With HSE06, we obtain for ScLaAs<sub>2</sub>Te<sub>2</sub> (space group Pmn2<sub>1</sub>) an energy of mixing ΔE<sub>mix</sub> (reference states: ScAsTe and LaAsTe, both in space group Pnma) of 17.18 meV atom⁻¹.
With WC, we obtain for Sc<sub>3</sub>LaAs<sub>4</sub>Te<sub>4</sub> (space group Pm) (remark: doubtful: it includes the strain energy of another functional's geometry) an energy of mixing ΔE<sub>mix</sub> (reference states: ScAsTe and LaAsTe, both in space group Pnma) of 25.95 meV atom⁻¹.